Computed values

Q: What does RPBE-D3//r2SCAN+rVV10 give for XeF2 adsorbed on amorphous SiO2 functionalized with Si-CH3 groups at 4.1 per nm² (coverage 0.69 per nm², reacted: split into Xe (unbound), CH3F (with CH3 from the surface, unbound) and F (on Si), 2 Xe-F bonds opened) (remark: not checked against measurements; one small patch, and a learned potential made the glass; other products may be lower)?
A: The E_ads for reactive adsorption from the gas phase (negative if exothermic) is -6.12 eV.

Task: estimate the HSE06-D3(BJ)//r2SCAN+rVV10 result for the reaction O-MoCl4* + H2O → O-MoCl3(OH)* + HCl (co-reactant's ligand exchange; following O-H* + MoCl5 → O-MoCl4* + HCl; the grafted Mo is bonded to two O of the surface) on hydroxylated m-HfO2(-111), OH_t = 2.3 nm⁻² and OH_br = 2.3 nm⁻² (t = terminal, br = bridging) (surface cell area 1.31 nm²) (remark: r2SCAN+rVV10 missed its lab check on barriers; a higher saddle may lie on the way; the barrier may be largely the molecule's release from another site).
Answer: forward reaction barrier from the adsorbed state 2.11 eV, ΔE‡ measured from the infinitely separated reactants 0.72 eV and ΔE‡_rev (adsorbed products) 0.55 eV